DFT results

A surface O atom (bonded to 5 Al; 2.2 Å below the adsorbate-free surface's top heavy atom) beside the adsorbed product of the step CCTBA → CO* + C11H10Co2O5* (CCTBA dissociates at its Co-C bond) on Al2O3(0001) (α phase, clean surface) (0.73 nm⁻² coverage) was studied in r2SCAN+rVV10 (remark: the product may have lower forms), where its shortest bond length O-Al equals 1.88 Å and its longest bond length O-Al equals 2.16 Å.